Calculations on the reaction MoH2Cp2* → MoH2(Cp)* + (Cp)* on Mo(110) precovered with 11.4 O per nm² (1.75 nm² cell) with optB88-vdW//rev-vdW-DF2 (remark: the same calculation in rev-vdW-DF2 missed its lab check on clean surfaces' barriers; an adsorbate's ring lies on the surface, and has nearly left its metal; the layer has a lower arrangement that the search missed; the barrier may be far too high, as the path may not begin at the reactant's lowest pose; the saddle has no imaginary mode on a rigid slab; the layer rearranges into a higher form than its reference, and a lower one may exist) yield an activation energy (Ea) relative to the adsorbed reactant state of 0.80 eV. Calculations on B bound to the Ti vacancy in TiAlN₂ in No. 141 (B next to 3 N, one Al atom moved from its own site to a site of Ti) with PBEsol on rescaled r²SCAN geometries (remark: not checked against measurements; the lone vacancy reconstructs, with one Al atom moved from its own site to a site of Ti) yield a binding energy Eb between the vacancy and the B interstitial (zero-point vibrations omitted, positive if binding is favourable) of 4.09 eV and an energy released when the vacancy captures an interstitial B atom (positive if exothermic, with r²SCAN zero-point correction) of 4.10 eV. With r²SCAN with half a core hole, we obtain for an O atom (of a hydroxyl; neighbours In at 2.18 Å (which has 6 O), In at 2.20 Å (5 O), In at 2.33 Å (6 O); H at 0.971 Å; 0.97 Å from the defect) at interstitial H (charge +1; as a hydroxyl; nearest metals In at 2.7 Å, In at 2.7 Å, In at 2.8 Å, Ga at 3.1 Å and In at 3.5 Å) in indium gallium oxide (amorphous, 3 In per 1 Ga) (remark: such values missed their lab check; a learned potential made the glass) an O K-edge XANES onset shift (same atom, with defect minus without) of 2.48 eV and an O K-edge absorption centroid shift relative to the same atom without the defect of 1.42 eV. Calculations on the complex formed by chlorine replacing carbon and titanium replacing silicon in 4H-SiC (4H polytype, charge -1, spin 1, on the quasi-cubic site of C and the quasi-cubic site of Si, about Cs symmetry, nucleus: C with 3 Si at 1.81 to 1.82 Å and 1 Ti at 2.05 Å, 2.05 Å from the atom with the most spin, mean of 3 alike) with DD-PBE0 on HSE06 geometries yield a ¹³C Fermi contact term a of -5.96 MHz, a dipolar ¹³C hyperfine coupling constant T (A∥ = a_iso + 2T) of 1.41 MHz and a local spin population from Voronoi analysis of 0.038 electrons. With optB86b-vdW, we obtain for a bilayer of PtSSe (S-Pt-Se from the bottom) in AbC AcB stacking (sites lettered from the bottom, anions in capitals) (remark: not checked against measurements; sensitive to the choice of valence shells) a vertical separation between the closest atomic planes of neighboring layers of 2.826 Å. Calculations on an ordered monolayer of the thiol C6H5F9S (R-SH → RS* + H*, R = 1H,1H,2H,2H-perfluorohexyl, H* on a surface anion) on clean rutile TiO₂ (110) surface with BEEF-vdW on rev-vdW-DF2 geometries (remark: this kind of calculation missed its lab check; sensitive to the slab's thickness; at one density or more, protons moved, so the layer isn't quite the equation's product) yield a SAM packing density with the lowest energy per adsorbate (2.09 vs 2.61 vs 3.49) of 2.09 molecules/nm². Calculations on the gas-phase dissociative ionization e⁻ + Al(OH)(Me-amd)2 → Al(OH)(Me-amd)⁺ + Me-amd + 2 e⁻ (Me-amd: N,N'-dimethylacetamidinato) with B2GP-PLYP-D3(BJ)//ωB97X-D3(BJ) (remark: not checked against measurements) yield a thermodynamic threshold (T = 0 K) of 9.96 eV. With hybrid DFT (HSE06), we obtain for the complex formed by lithium replacing zinc and a zinc vacancy defect in cubic ZnS (in the lowest form on its migration path) (remark: the pair may not be bound; not checked against measurements) a lowest eigenvalue of the elastic dipole tensor in charge state -3, with the Fermi level at the VBM (positive for lattice expansion) of -2.7 eV, a second-largest principal value of the elastic dipole tensor Pij at q = -3 with the Fermi level at the valence band edge (positive sign for expansion) of -2.1 eV and an elastic dipole tensor, max. principal value (q = -3, EF at VBM, > 0 for expansion) of -2.0 eV. With optB88-vdW//rev-vdW-DF2, we obtain for the dissociation of adsorbed AlH(CH₃)₂ into adsorbed Al(CH₃)₂ and H on Al/Ni-terminated NiAl(110) at a preadsorbed Ni coverage of 22.4 nm⁻² (0.94 nm² cell) (remark: the same calculation in rev-vdW-DF2 missed its lab check on clean surfaces' barriers; the surface itself rearranges; the program warned about an electronic state; the layer rearranges into a higher form than its reference, and a lower one may exist; an adsorbed state may be short-lived; it may split as it lands) an activation energy (Ea) relative to the adsorbed reactant state of 0.28 eV. With r²SCAN+rVV10, we obtain for a Si dangling bond (backed by three Si, a centre of the Pb family) near the interface of SiO₂ on (001) silicon (0.9 Å into the Si from interface 1, total charge 0, reaction: Si-F + H2O → Si-OH + HF) (remark: one path at one site in one model; the reactants have a lower arrangement; not checked against measurements) a forward barrier height of 0.89 eV. With HISS, we obtain for Al on Ga's site near the interface of amorphous SiO2 on β-Ga2O3(-201) (2.5 Å into the β-Ga2O3 from interface 1) (remark: one site in one model; shallow levels aren't counted; includes a wider rearrangement of the stack) a stable charge state at EF = VBM of β-Ga₂O₃ of 2 e and a stable charge state q for EF at conduction-band minimum of β-Ga₂O₃ of 0.00 e. Calculations on the reaction N(g) → N(surface) on clean Al(100) surface after uptake of 18.9 N atoms/nm² (1.27 nm² cell) with r²SCAN+rVV10 (remark: this method missed its lab check; a rebuilt layer, which a real surface needn't reach) yield an average reaction energy from zero to this coverage of -7.24 eV. Calculations on the intermediate in the aqueous cleavage of the Si-H bond of Si-H on the dimer of a nine-atom cage cut from Si(100) and capped with H (a cluster model of silicon) by F⁻ with NH4⁺ (3 further explicit waters, etchant at 1 mol/L, its parts already together, associative path; at this point: adduct) with B3LYP-D4/C-PCM yield a d(Si–H) for the bond to the leaving group of 1.491 Å, a length of the new Si-F bond of 1.978 Å and an angle θ between the newly formed bond and the bond to the leaving group (LG) of 85 deg. With DFT (r2SCAN), we obtain for interstitial H near the interface of HfO2/SiO2 on Si(001) (2.8 Å into the amorphous SiO2 from interface 3, the second interface of SiO2 with HfO2, bonded to 1 O at charge +1, bonded to 1 Si at charge -1) (remark: one site in one model; includes a wider rearrangement of the stack; its rebonding leaves an atom further out short of a bond; the same calculation in HSE06 missed its lab check) an E(+1/-1) − EV, with EV of Si of 0.36 eV. With RPBE//rev-vdW-DF2, we obtain for the reaction Al(CH3CH(CH2)CH3)* → Al* + CH3CH(CH2)CH3* on Al/Cu-terminated θ-CuAl2(101) (remark: this method puts whole depositions too far uphill) a reaction energy relative to isolated adsorbed species, without coadsorbate interactions of 0.20 eV. With DFT (r2SCAN), we obtain for an O atom (bonded to 2 In and 1 Ga; 3.66 Å from the defect) at an O vacancy (charge 0; the missing O was bonded to 2 In and 2 Ga; nearest metals In at 1.9 Å, Ga at 1.9 Å, Ga at 2.4 Å, In at 2.4 Å and In at 3.6 Å) in amorphous oxide with a metal composition of In:Ga:Zn = 2:3:1 (remark: not checked against measurements; a learned potential made the glass; with the core hole its sign may differ) an initial-state contribution to the O 1s binding energy shift from the average over O atoms in the defect-free film of -0.18 eV and an initial-state contribution to the O 1s binding energy shift, referenced to the same atom with no defect present of -0.17 eV.